First-principles data

- Cs8Cd7In8RuF48 (Cm): DFT (r2SCAN) volumetric mass density 4.86 g/cm3, formation energy with respect to competing phases 27 meV/atom, cohesive energy (E_coh) 3.86 eV per atom
- Ba2Nb2O7 (C2/m): hybrid DFT (HSE06) calculated direct gap Eg^dir 5.83 eV